## Sn3SiO8 in R-3
DFT-PBE results
lowest q = 0 optical phonon frequency ν_opt (minus sign if imaginary): 90.39 cm-1

## YNbCoAu in Amm2
DFT-PBEsol results
cell volume per atom: 18.2 A^3/atom

## V2O2S in I41md
DFT-PBEsol results
density of states N(E) averaged over approximately E_F ± 0.2 eV: 0.763 states/eV per atom
electron spin polarization in an energy window around E_F: 23.52 %
maximum local spin moment: 1.035 μB

## CsP4F13 in I-4, -0.75% uniaxial strain parallel to [001]
HSE06@PBE results
calculated band-gap energy: 6.25 eV

## Mg4ReN4 in P-43m, +3% biaxial strain in the (001) plane
DFT-PBEsol results
crystallographic density D_x: 4.835 g/cm^3
mean NN distance: 2.089 angstrom
shortest bond length from Mg to its first coordination sphere: 2.140 angstrom
longest Mg–neighbour distance in the first coordination sphere: 2.481 angstrom
relative change in the (001) interplanar spacing: -1.757 %

## Cu2CdSnO4 in P312
DFT-PBEsol results
cell volume per atom: 13.8 A^3/atom

## double perovskite dicesium sodium yttrium hexachloride, pressure: 1 GPa
GLLB-SC results
remark: doubtful
harmonic mean of the directional hole effective masses: 1.945 mₑ

## SnPS3 in C2/m
PBE+D2 results
calculated E_g^dir: 1.129 eV